## tetragonal YC2, uniaxial strain ∥ [110]: +2%, transverse dimensions constant
DFT (LDA) results
theoretical band gap: 0.00 eV
experimental value: unstrained YC2 (CaC2 type (C11a), body-centred tetragonal, I4/mmm): band gap 0 eV (a metal, no gap)

## YC in Cmcm, no. 63, cell parameters taken from YB
DFT-PBEsol results
theoretical band gap: 0.00 eV

## Zr2SrBaO6 in R3m, no. 160, under 15 GPa
DFT-HSE06 results
remark: doubtful: the cell's symmetry or starting geometry may have kept it from a lower structure
theoretical band gap: 5.00 eV

## SbS3 in P-1
HSE06+D3(BJ) results
theoretical band gap: 1.40 eV

## monoclinic Ag2CO3
LAK results
theoretical band gap: 0.92 eV
experimental value: band gap 2.5 eV (monoclinic)

## C14H10In2Cl4O4 in P-1, no. 2
DD-RSH-CAM+SOC results
theoretical band gap: 5.77 eV

## stannite ZnCu2GeSe4 in I-42m, no. 121, ε_[110] = +3%, uniaxial
DFT-r2SCAN results
theoretical band gap: 0.00 eV
experimental value: unstrained ZnCu2GeSe4 (tetragonal): band gap 1.63 eV

## CaBaGeS4 in P21/m, no. 11
N12-SX results
theoretical band gap: 3.57 eV